Computed values

HfZrO<sub>4</sub> [Pc], Si at the Hf position neighboring a Hf vacancy (Si<sub>Hf</sub>–V<sub>Hf</sub>), ordered arrangement of the alloy atoms / r2SCAN meta-GGA (remark: Si_Hf–v_Hf(-4) may not be converged) / metastable trap level E<sub>t</sub> − E<sub>v</sub> (−3/−4) 0.83 eV
monoclinic HfO<sub>2</sub>, Al at the Hf position neighboring La at the Hf position (Al<sub>Hf</sub>–La<sub>Hf</sub>) / r2SCAN meta-GGA / metastable trap level E<sub>t</sub> − E<sub>v</sub> (−1/−2) 0.93 eV